{"formula": "cubic K2SeBr6", "sg": "Fm-3m", "xc": "PBE+D3(BJ)", "calculated min. direct gap [eV]": 1.900}